* orthorhombic AlGaSrTe2S2 (Pnc2, orthorhombic): DFT-HSE06 (remark: doubtful: it includes the strain energy of another functional's geometry) energy of mixing from SrGaAlTe4 and SrGaAlS4 in the P4/nbm structure 47.72 meV/atom